Simulation summary

| compound | space group | theory | weight fraction released as O2 in the first step [%] |
|---|---|---|---|
| La4Pt6O19 | P-3m1, #164 | r2SCAN | 2.9 |
| W2Sb4O13 | P1, #1 | r2SCAN+U | 1.5 |
| Ti25WO53 | C2, #5 | r2SCAN+U | 0.2 |
| CoGeTeO6 | Cm, #8 | r2SCAN+U | 3.9 |